monoclinic HfO2 [P21/c], Lu on Hf's site next to interstitial Li, charge 0, atom: Lu with 7 O at 2.20 to 2.31 Å and 1 Li at 2.59 Å, part of the defect
functional: r2SCAN ΔSCF
remark: such values missed their lab check, which had only other elements
Lu 4d BE shift referenced to the lutetium-on-hafnium defect with charge -1: 0.32 eV
initial-state contribution to the Lu 4d core-level shift relative to substitutional Lu on the Hf site in charge state -1: 0.37 eV
final-state contribution to the Lu 4d core-level shift relative to Lu on the Hf site in charge state -1: -0.05 eV